Compound  Space group  System  Functional  Remark  Surface formation energy [J m⁻²]
SnF3  Fm-3m  (001) surface, 13.0 Å film  SevenNet-0 (machine-learned potential)  -  0.16
Ta3Ru  Fm-3m  (110) surface, 6.8 Å film  MACE-MPA-0 (machine-learned potential)  -  2.57
Ta2 W1  #164  (10-10)-oriented surface, film thickness 7.9 Å  DFT (r2SCAN)  -  3.29
Ga5 Sn1 Ti4  #83  (110)-oriented surface, film thickness 17.9 Å  DFT (r2SCAN)  -  1.96
Ga1 Pt3  #140  (101)-oriented surface, film thickness 4.5 Å  PET-OMat-S (machine-learned potential)  -  1.34
In1 Mg1 Ni2  #194  (10-10)-oriented surface, film thickness 11.1 Å  r2SCAN+rVV10  -  2.02
AlB2-type CrB2  P6/mmm  (11-20) surface, 4.4 Å film  PET-OMat-S (machine-learned potential)  -  2.71
MgGaAs  C2  (001) surface, 15.0 Å film  PET-OMAD-S (machine-learned potential)  -  0.32
WIr2In  P4/mmm  (110) surface, 8.1 Å film  DFT (r2SCAN)  -  2.31
MgLa2RhO6  P21/c  (010) surface, 11.2 Å film  SOGGA  doubtful: it includes the strain energy of another functional's geometry  1.39
TaAu5  C2/m  (110) surface, 11.1 Å film  r2SCAN+D3(BJ)-ATM  doubtful: it includes the strain energy of another functional's geometry  1.52
Al3 Ti1 Zr2  #194  (10-10)-oriented surface, film thickness 9.3 Å  hybrid DFT (HSE06)  doubtful: it includes the strain energy of another functional's geometry  1.75
Ag1 Au2 Ca4 Pd1  #166  (11-20)-oriented surface, film thickness 12.6 Å  hybrid DFT (HSE06)  doubtful: it includes the strain energy of another functional's geometry  0.61
Al1 Ru4 Ti5  #123  (101)-oriented surface, film thickness 12.0 Å  MACE-MPA-0 (machine-learned potential)  -  2.53
In1 Ni2 Sc2  #127  (100)-oriented surface, film thickness 10.6 Å  DFT (PBEsol)  -  1.60
C5 O1 Ti6  #12  (010)-oriented surface, film thickness 13.6 Å  vdW-DF3-opt1  doubtful: it includes the strain energy of another functional's geometry  4.30